First-principles data

We ran r2SCAN+rVV10 on BaSrC2O6 in P21/m (remark: doubtful) and found that its directionally averaged hole effective mass (harmonic mean) is 2.876 m_0.

When NaSr2LaSe4 in P2/m is calculated with DFT (PBEsol) (remark: without LO-TO splitting), the highest optical phonon frequency at Γ is 178 cm-1.

We ran HSE06 hybrid DFT on Ta2W3Mn in R-3m (remark: doubtful) and found that its mean atomic volume is 16.7 Å3/atom.

When Sn3VS7Te in P3m1 is calculated with DFT-LDA, the electronic DOS in a window of about ±0.4 eV centered on the Fermi energy is 0.253 states/eV per atom, the spin polarisation in the vicinity of the Fermi level is 66.50 % and the largest local magnetic moment (spin contribution) is 1.330 μB.

We ran HISS+SOC on ordered GaP0.2As0.8 in Imm2 and found that its computed minimum direct band gap is 2.021 eV and its directionally averaged hole effective mass (harmonic mean) is 0.168 m_0. As measured, GaP0.2As0.8 (alloy, F-43m) has a band gap of 1.67 eV (polycrystal, 1e+17 carriers per cm³, 300 K, direct, electroreflectance).

We ran DFT (PBEsol) on CaF2 (calcium fluoride) in Pnma and found that its relative energy (fluorite-type polymorph taken as zero) is 41.83 meV per atom.

When Mo3TeS8 in R-3m is calculated with HISS, the largest local magnetic moment (spin contribution) is 1.210 μB.

When Pb2In2O5 in P4/mmm is calculated with r2SCAN meta-GGA (remark: doubtful: two programs disagree under PBEsol), the directionally averaged hole effective mass (harmonic mean) is 0.993 m_0.